Calculated properties

Calculations on orthorhombic NiPtGe₂ (Pmn2₁, No. 31) with r2SCAN meta-GGA yield an average Bader charge of Ni of 0.00 e, an average Bader charge of Pt of -0.81 e and an average Bader charge of Ge of 0.41 e.
Calculations on TmNiB4 (Pbam) with r2SCAN meta-GGA yield an average Bader charge of Tm of 1.74 e, an average Bader charge of Ni of 0.22 e and an average Bader charge of B of -0.49 e.
Calculations on orthorhombic CrRh₆Ga₅ (Cmmm, No. 65) with r2SCAN meta-GGA yield an average Bader charge of Cr of 0.95 e, an average Bader charge of Rh of -0.69 e and an average Bader charge of Ga of 0.64 e.
With r2SCAN meta-GGA, we obtain for monoclinic MoRhPt₆ (C2/m, No. 12) an average Bader charge of Mo of 1.32 e, an average Bader charge of Rh of 0.23 e and an average Bader charge of Pt of -0.26 e.
With r²SCAN+U, we obtain for double perovskite Ca₂FeWO₆ an average Bader charge of Ca of 1.61 e, an average Bader charge of Fe of 1.51 e, an average Bader charge of W of 3.17 e and an average Bader charge of O of -1.32 e.
With r²SCAN+rVV10, we obtain for monoclinic C₁₂H₁₂Cl₂N₂Zn (P2₁/m, No. 11) an average Bader charge of N of -1.35 e, an average Bader charge of H of 0.08 e, an average Bader charge of Zn of 1.18 e, an average Bader charge of C of 0.16 e and an average Bader charge of Cl of -0.68 e.
Calculations on orthorhombic Ca₃Pt₄As₄ (Pmmm, No. 47) with r2SCAN meta-GGA yield an average Bader charge of Ca of 1.47 e, an average Bader charge of Pt of -0.75 e and an average Bader charge of As of -0.35 e.
With r2SCAN meta-GGA, we obtain for rhombohedral Mg₃Pd₄ (R-3, No. 148) an average Bader charge of Mg of 1.59 e and an average Bader charge of Pd of -1.19 e.
With r2SCAN meta-GGA, we obtain for Ta3InC2 (P63/mmc) an average Bader charge of Ta of 1.46 e, an average Bader charge of In of -0.41 e and an average Bader charge of C of -1.99 e.
With r2SCAN meta-GGA, we obtain for monoclinic Ni₂Rh₃Cu (C2/c, No. 15) an average Bader charge of Ni of 0.17 e, an average Bader charge of Rh of -0.16 e and an average Bader charge of Cu of 0.14 e.
With r2SCAN meta-GGA, we obtain for Nb5RhIr4 (P4/mmm) an average Bader charge of Nb of 1.19 e, an average Bader charge of Rh of -1.04 e and an average Bader charge of Ir of -1.23 e.
With r2SCAN meta-GGA, we obtain for tetragonal ordered SrPd₂Sn₁.₅Si₀.₅ (P-4m2, No. 115) an average Bader charge of Sr of 1.42 e, an average Bader charge of Pd of -0.87 e, an average Bader charge of Sn of 0.21 e and an average Bader charge of Si of -0.01 e.
With r²SCAN+U, we obtain for tetragonal Li₂YNpF₈ (I-4, No. 82) an average Bader charge of Li of 0.92 e, an average Bader charge of Y of 2.41 e, an average Bader charge of Np of 2.38 e and an average Bader charge of F of -0.83 e.
Calculations on orthorhombic Bi₃NbO₇ (C222₁, No. 20) with r2SCAN meta-GGA yield an average Bader charge of Bi of 1.98 e, an average Bader charge of Nb of 2.87 e and an average Bader charge of O of -1.26 e.
With r²SCAN+rVV10, we obtain for monoclinic C₈H₆CaO₅ (P2₁/c, No. 14) an average Bader charge of Ca of 1.67 e, an average Bader charge of H of 0.26 e, an average Bader charge of C of 0.41 e and an average Bader charge of O of -1.30 e.
Calculations on CaReBr6 (R-3) with r²SCAN+rVV10 yield an average Bader charge of Ca of 1.57 e, an average Bader charge of Re of 1.51 e and an average Bader charge of Br of -0.51 e.
Calculations on triclinic C₂₀H₄₄Li₂N₄ (P-1, No. 2) with r²SCAN+rVV10 yield an average Bader charge of Li of 0.89 e, an average Bader charge of C of 0.18 e, an average Bader charge of N of -1.22 e and an average Bader charge of H of -0.01 e.
With r²SCAN+rVV10, we obtain for orthorhombic NH₄VO₃ (Pbcm, No. 57) an average Bader charge of N of -1.19 e, an average Bader charge of H of 0.51 e, an average Bader charge of V of 2.25 e and an average Bader charge of O of -1.03 e.
With r²SCAN+rVV10, we obtain for monoclinic BaAuSb₃ (P2₁/m, No. 11) an average Bader charge of Ba of 1.32 e, an average Bader charge of Au of -0.75 e and an average Bader charge of Sb of -0.19 e.
With r2SCAN meta-GGA, we obtain for SrMgPd2In4 (Amm2) an average Bader charge of Sr of 1.33 e, an average Bader charge of Mg of 1.48 e, an average Bader charge of Pd of -1.24 e and an average Bader charge of In of -0.08 e.
With r²SCAN+rVV10, we obtain for 1T-Nb₂CS₂ (P-3m1, No. 164) an average Bader charge of Nb of 1.80 e, an average Bader charge of C of -1.89 e and an average Bader charge of S of -0.85 e.
With r2SCAN meta-GGA, we obtain for gamma-BaAlF₅ (P2₁, No. 4) an average Bader charge of Ba of 1.77 e, an average Bader charge of Al of 2.64 e and an average Bader charge of F of -0.88 e.
Calculations on Ni2TiGe (Fm-3m) with r2SCAN meta-GGA yield an average Bader charge of Ni of -0.52 e, an average Bader charge of Ti of 1.39 e and an average Bader charge of Ge of -0.36 e.
With r2SCAN meta-GGA, we obtain for hexagonal La₅AgSi₃ (P-62m, No. 189) an average Bader charge of La of 1.25 e, an average Bader charge of Ag of -0.77 e and an average Bader charge of Si of -1.82 e.
Calculations on hexagonal Fe₃Al₉Si (P6₃/mmc, No. 194) with r2SCAN meta-GGA yield an average Bader charge of Fe of -3.23 e, an average Bader charge of Al of 1.21 e and an average Bader charge of Si of -1.18 e.
Calculations on monoclinic InGeF₃ (P2₁, No. 4) with r²SCAN+rVV10 yield an average Bader charge of In of 0.90 e, an average Bader charge of Ge of 1.48 e and an average Bader charge of F of -0.79 e.
Calculations on cubic Hf₂MoIr (Fm-3m, No. 225) with r2SCAN meta-GGA yield an average Bader charge of Hf of 1.47 e, an average Bader charge of Mo of -0.71 e and an average Bader charge of Ir of -2.23 e.
With r²SCAN+rVV10, we obtain for LiTl2PaSe4 (P2/m) an average Bader charge of Li of 0.90 e, an average Bader charge of Tl of 0.55 e, an average Bader charge of Pa of 2.13 e and an average Bader charge of Se of -1.04 e.
Calculations on orthorhombic LiU₃O₈ (Amm2, No. 38) with r²SCAN+U yield an average Bader charge of Li of 0.90 e, an average Bader charge of U of 2.91 e and an average Bader charge of O of -1.20 e.
With r2SCAN meta-GGA, we obtain for trigonal Sc₂Pd₃Cu (P-3m1, No. 164) an average Bader charge of Sc of 1.63 e, an average Bader charge of Pd of -1.07 e and an average Bader charge of Cu of -0.06 e.
With r²SCAN+U, we obtain for MgCoF5 (P21/c) an average Bader charge of Mg of 1.81 e, an average Bader charge of Co of 2.03 e and an average Bader charge of F of -0.77 e.
With r2SCAN meta-GGA, we obtain for La3Ag4Si4 (Immm) an average Bader charge of La of 1.57 e, an average Bader charge of Ag of -0.59 e and an average Bader charge of Si of -0.59 e.